## the reaction SiF2N(CH3)2* → N(CH3)2* + SiF2* on Ru/Si-terminated CsCl-type RuSi(110)
harmonic transition-state theory on r2SCAN+rVV10//rev-vdW-DF2 results
remark: the same calculation in rev-vdW-DF2 missed its lab check on barriers
log10 of the forward rate constant in s⁻¹ (200 °C): 0.7
log10 of the forward rate constant in s⁻¹ (300 °C): 3.0
log10 of the forward rate constant in s⁻¹ (400 °C): 4.7
log10 of the backward rate constant in s⁻¹ (300 °C, per site at unit coverages): 10.6

## non-polar orthorhombic (Pbcn) HfO2 with Y on 6.25% of the cation sites and compensating vacancies on 1.56% of the O sites, with the dopants filling adjacent cation planes in turn, normal to the polar phase's b axis, no applied stress or strain, modeled with a Hf30Y2O63 cell
HSE06 on r2SCAN+rVV10 geometries results
remark: not checked against measurements
calculated band gap (counting any defect levels): 5.17 eV

## gas-phase reaction CH3C(NH)NH2 → CH2C(NH)NH2 + H
PBE0-D3(BJ) results
remark: not checked against measurements
reaction enthalpy at 298 K: 385.4 kJ/mol
reaction entropy at 298 K and 1 bar: 112 J/(mol K)

## orthorhombic rhodium silicide in Pnma, free-standing [001] NW (diameter 0.62 nm), 14-atom Rh7Si7 repeat unit
RPBE on rescaled r2SCAN geometries results
remark: this method missed its lab check on elements' work functions
work function: 4.31 eV

## initially clean amorphous InGaZnO4 after adsorption of 1.7 HF/nm², reaction HF(g) → HF(surface, split or whole), 1.16 nm² surface cell
RPBE//r2SCAN+rVV10 results
remark: not checked against measurements; a rebuilt layer, which a real surface needn't reach; one patch of a glass that a learned potential made
mean reaction energy (from zero up to this coverage): -1.16 eV
mean reaction energy (from 0.9 per nm² up to this coverage): -1.36 eV

## neutral complex [Ta(HPO4)(OH)3(H2O)2] in water, distorted octahedral, singlet, ligand bound by 1 phosphoryl O, protonated at phosphoryl O; ligand, in any protonation state: phosphate
B3LYP-D4/C-PCM with no outer waters results
bond length from Ta to the ligand's phosphoryl O: 1.972 Å
shortest bond length from Ta to hydroxide: 1.899 Å
longest bond length from Ta to hydroxide: 1.912 Å
shortest bond length from Ta to water: 2.192 Å
longest bond length from Ta to water: 2.261 Å

## titanium interstitial in amorphous W4N, starting positions at the largest voids, after relaxation, mean over sites
PBEsol on r2SCAN geometries results
remark: the same calculation in r2SCAN missed its lab check; a learned potential made the glass; other atoms move most in some hops; some hops don't start from their lowest state; some hops end in hardly any well; the glass settled further at some sites; single hops understate the barrier to diffusion
barrier of the easiest single hop: 1.91 eV
solution energy at the easiest hop's saddle (against bulk Ti): 1.51 eV

## TaNiB in Cmcm, axes c < a < b
DFT-r2SCAN results
lattice constant a: 3.266 Å
lattice constant b: 13.210 Å
lattice constant c: 3.053 Å

## interstitial O2 molecule in a-InGaZnO of composition In:Ga:Zn = 2:1:2, vs. gas-phase O2, Fermi level set to the CB edge, site by a void, relaxed structure for q = 0: triplet O2, zero metal coordination on each O
DFT-r2SCAN results
remark: a learned potential made the glass; not checked against measurements, and a related check on crystals missed; without dispersion; one site in one model
formation energy (charge 0): 0.01 eV
formation energy (charge -1): -0.17 eV

## amorphous SiO2 with 4.1 OH per nm², reaction O-H* + Hf(NEtMe)4 → O-Hf(NEtMe)3* + HNEtMe (Hf(NEtMe)4 = tetrakis(ethylmethylamido)hafnium) at a full inhibitor layer of (dimethylamino)trimethylsilane (bound by SiMe3(NMe2) + H* → SiC3H9* + C2H7N; 2.8 per nm²), less one molecule per cell,, 1.45 nm² cell, gas at 10 Pa
transition-state theory on ωB97M-V//r2SCAN+rVV10 results
remark: not checked against measurements; from a constrained structure, not a true saddle; one patch of a glass that a learned potential made; the slab has a lower form; with estimated vibrations
log10 of the net rate per site in s⁻¹, ignoring competing reactions (150 °C): -1.6
log10 of the net rate per site in s⁻¹, ignoring competing reactions (250 °C): -2.8
log10 of the net rate per site in s⁻¹, ignoring competing reactions (350 °C): -3.6

## bcc Mo(110) / fluorite PtAl2(110) junction, stacking from bottom to top, 14:4 coincidence cell, strain ≤ 2.5%, close-packed rows rotated by 14° from one crystal to the next
DFT-r2SCAN results
remark: this method missed its lab check; an idealized interface
work of adhesion (between the lower Mo and the upper PtAl2): 3.33 J/m²

## gas-phase dissociative electron attachment e⁻ + CuCl(thf) → Cu(thf) + Cl⁻, thf: tetrahydrofuran
ωB97M-V//ωB97X-D3(BJ) results
remark: not checked against measurements
thermochemical threshold energy at 0 K: 1.31 eV

## gas-phase reaction Zr(OEt)4 + HF → ZrF(OEt)3 + EtOH
r2SCAN-D4//PBE0-D3(BJ) results
remark: not checked against measurements
reaction enthalpy at 298 K: -50.9 kJ/mol

## otherwise Cl-covered Si(001)-2×1, reaction GeH3CH3(g) → GeH2CH3* + H* (dissociative adsorption) at the two atoms of one dimer (bare Si and bare Si), 2.36 nm² cell
rev-vdW-DF2//r2SCAN+rVV10 results
remark: r2SCAN+rVV10 missed its lab check on barriers
activation barrier (from the adsorbed state): 0.29 eV
transition-state energy (relative to the separated reactants): -0.50 eV
reverse barrier: 1.93 eV

## bond scission of adsorbed CH2C(C)NH2 that gives CHC(C)NH2* and H* on cobalt (0001)
rev-vdW-DF2 results
remark: not checked against measurements
reaction energy (each species adsorbed separately): -0.10 eV

## amorphous HfO2 with 6.7 OH/nm², reaction Hf(NEtMe)4 → HfC12H32N4(H)* (in which the surface's O-H bond parts, with what it took from the surface in brackets; Hf(NEtMe)4 = tetrakis(ethylmethylamido)hafnium) at a full inhibitor layer of bis(dimethylamino)dimethylsilane (bound by SiMe2(NMe2)2 + H* → SiC4H12N* + C2H7N; 1.7 per nm²), in-plane cell area 1.19 nm², pressure of the gas 10 Pa
transition-state theory on optB88-vdW//r2SCAN+rVV10 results
remark: not checked against measurements; a product has no bond to the surface, and might desorb; one patch of a glass that a learned potential made; the product can fall back, so it assumes a further step that takes 1 s; with estimated vibrations
log10 of the net rate per site in s⁻¹, ignoring competing reactions (150 °C): -7.5
log10 of the net rate per site in s⁻¹, ignoring competing reactions (250 °C): -9.9
log10 of the net rate per site in s⁻¹, ignoring competing reactions (350 °C): -11.6

## isolated system of one neutral nitrogen atom and one neutral phosphorus atom, lowest-lying state found, measured from the free-atom dissociation limit
scalar-relativistic CCSD(T) results
remark: not checked against measurements
interaction energy (0.35 Å apart): 753.1 eV
interaction energy (0.4 Å apart): 532.7 eV
interaction energy (0.45 Å apart): 387.4 eV
interaction energy (0.5 Å apart): 289.4 eV
interaction energy (0.6 Å apart): 173.7 eV
interaction energy (0.7 Å apart): 111.5 eV

## wurtzite gallium nitride, antimony atom occupying a nitrogen lattice site, charge +2, spin 1, about C1 symmetry, nucleus: Sb with 4 Ga at 2.44 to 2.55 Å, part of the defect and with the most spin
PBEsol on HSE06 geometries results
remark: the ground state is unsure; the isotropic part lacks core polarization; in a test radical the isotropic part was over 25% off the all-electron value
isotropic ¹²¹Sb hyperfine coupling a: 27.7 MHz
axial ¹²¹Sb hyperfine coupling b (A∥ = a + 2b): -179 MHz

## amorphous In-Ga-Zn oxide (In:Ga:Zn = 1:3:2), Ga atom (bonded to 4 O; 3.31 Å from the defect) at an O vacancy holding one H (charge -1; as H on metal; the missing O was bonded to 2 In and 1 Ga; nearest metals In at 1.4 Å, In at 1.8 Å, Ga at 2.3 Å, Zn at 3.4 Å and Zn at 3.4 Å)
DFT-r2SCAN results
remark: such values missed their lab check; a learned potential made the glass; metals trap two of the electrons, and in HSE06 such forms are almost never as stable as charge +1
quadrupole coupling C_Q of ⁷¹Ga: 17.7 MHz
field-gradient asymmetry η: 0.87

## hexagonal Sn2Mo in P6222, structure optimized with r2SCAN
LAK results
ballistic conductance per area (across the (0001) plane): 0.115 ×10¹⁵ S/m²
ballistic conductance per area (across the (10-10) plane): 0.293 ×10¹⁵ S/m²
ballistic conductance per area (across the (11-20) plane): 0.295 ×10¹⁵ S/m²
ballistic conductance per area (across the (10-11) plane): 0.283 ×10¹⁵ S/m²

## bare Si0.5Ge0.5(100) in the p(2×2) buckled-dimer reconstruction, PH3 adsorbed, 1.22 nm² supercell
r2SCAN+rVV10 results
remark: not checked against measurements; one random arrangement of the alloy
molecular adsorption energy (negative if bound): -1.27 eV

## titanium cluster containing 6 atoms, supported on iridium(111), most stable of the structures adsorbed flat
r2SCAN+rVV10 results
shortest Ti-Ti distance within the cluster: 2.93 Å
shortest distance to a surface Ir atom: 2.30 Å
net Bader charge on the cluster: 6.15 e
net Hirshfeld spin moment on the cluster: 2.0 μB
adhesion energy against the free cluster frozen in this shape (positive if bound): 26.93 eV

## N_i in an m-HfO2(010) stack with Mo(110) electrodes on both sides, 1.4 Å from the outermost electrode layer at interface 1, areal density 9.4×10¹³ cm⁻²
DFT-r2SCAN results
remark: one site in one model; only its sign was checked against measurements
shift of the electron barrier (positive if the effective work function rises): 0.08 eV

## gas-phase reaction ReBr(CO)5 → Re(CO)5 + Br
ωB97M(2)//PBE0-D3(BJ) results
bond dissociation enthalpy at 298 K: 325.5 kJ/mol

## gas-phase reaction Bi(vinyl)3 → BiH(vinyl)2 + C2H2
CCSD(T)//PBE0-D3(BJ) results
remark: not checked against measurements; a lower saddle may have been missed
activation enthalpy at 298 K (one step): 266.4 kJ/mol

## second transition state in the aqueous cleavage of the Si-Si bond of Si(SiH3)(OH)2-SiH3 (a cluster model of silicon) by water (helped by F⁻), 3 further explicit waters, etchant at 1 mol/L, associative path; at this point: Si-Si breaks
ωB97M-V/SMD//B3LYP-D4 results
Si-Si Wiberg bond order (bond to the leaving group): 0.36
intrinsic atomic orbital charge on the central Si: 1.38 e
intrinsic atomic orbital charge on the leaving Si: -0.15 e

## a-In-Zn-O (cation ratio In:Zn = 1:2), O vacancy (charge +1; the missing O was bonded to 1 In and 3 Zn; nearest metals Zn at 1.9 Å, Zn at 2.5 Å, In at 2.5 Å, Zn at 2.7 Å and Zn at 3.0 Å)
DFT-HSE06 results
remark: not checked against measurements; a learned potential made the glass
energy relative to the mean of the two neighbouring charge states (positive if this form is never stable): 0.65 eV

## β-gallium oxide, zinc atom occupying a gallium lattice site, charge 0, spin 1/2, on the Ga site with 4 O at a mean 1.84 Å, about Cs symmetry, nucleus: Ga with 4 O at 1.83 to 1.87 Å, 4.43 Å from the atom with the most spin, mean of 2 alike
PBEsol on HSE06 geometries results
quadrupole coupling eQVzz/h of ⁶⁹Ga: -14.5 MHz
net spin on the atom (in its Voronoi cell): 0.000 electrons

## TiN(100) (clean surface), reaction MoOCl4 → MoOCl3* + Cl* at a full inhibitor layer of butanethiol (bound by BuSH → C4H9S* + ½ H2; 5.6 per nm²), less one molecule per cell,, 1.78 nm² supercell
r2SCAN+rVV10 results
remark: not checked against measurements; from a constrained structure, not a true saddle; the inhibitors move aside, over an unknown barrier; the reference layer relaxed to a lower form; the top may be a constrained point on the way into the layer
transition-state energy (relative to the separated reactants): -1.21 eV
shift of the transition-state energy by the inhibitor (inhibited less uninhibited surface, each at its best site): 4.25 eV

## 180° wall with an (100) wall plane in the polar o-phase (Pca2_1) of Hf0.5Zr0.5O2, with the tetragonal pattern reversed and the polar layers in register, cations ordered in planes that alternate along c
HSE06 on r2SCAN+rVV10 geometries results
remark: not checked against measurements
wall energy: 313.1 mJ/m²
barrier for the whole wall to move one step (with oxygen staying in its cation tetrahedron): 873.4 mJ/m²

## I adatom on Al-terminated Al3Ti(110)
RPBE//rev-vdW-DF2 results
remark: the same calculation in rev-vdW-DF2 missed its lab check on binding energies
harmonic free energy of adsorption at 10 Pa (200 °C): -1.33 eV
harmonic free energy of adsorption at 10 Pa (300 °C): -1.12 eV
harmonic free energy of adsorption at 10 Pa (400 °C): -0.92 eV

## reaction in which Br2 in water oxidizes the gallium–arsenic bond of the GaAs model cluster Ga(OH)2(H2O)-AsH2, reactants plus 3 explicit H2O, etchant conc. 1 M, multistep oxidative route
r2SCAN-D4/SMD//B3LYP-D4 results
remark: this method missed its lab check; the change with temperature is unreliable; rough, as its top isn't a saddle; the metal has fewer neighbors than in many solids, so may react far more easily than its film; the metal may hold too few waters; ωB97M-V's barriers on metals are below measured ones
log10 of the Eyring rate per bond in s⁻¹ (80 °C, 1 mol/L of etchant): 10.5